DFT results

DFT-LDA predicts that SnMg2SiN4 (Aem2) (remark: doubtful: the cell isn't fully relaxed) has a hole effective mass (harmonic mean over directions) of 0.971 m₀ and an energy relative to the I-4 ordering of 44.69 meV atom⁻¹.